Computed values

- hafnium dioxide (HfO2) in Pca21, #29, point defect In_Hf, charge 0, spin 1/2, about C1 symmetry, nucleus: O with 2 Hf at 2.04 to 2.14 Å, 1 O at 2.32 Å and 1 In at 2.47 Å, with the most spin: hybrid DFT (HSE06) (remark: a lower, rearranged state exists; the electron may be partly the host's own) ¹⁷O hyperfine coupling (Axx + Ayy + Azz)/3 -43.3 MHz, ¹⁷O anisotropic HFCC A_aniso (A∥ = A_iso + 2A_aniso) -85.4 MHz, e²qQ/h for ¹⁷O -9.59 MHz, EFG asymmetry parameter η 0.31, integrated spin magnetization in the atom's Voronoi volume 0.538 electrons, site-projected net spin of s character (PAW sphere) 0.009 electrons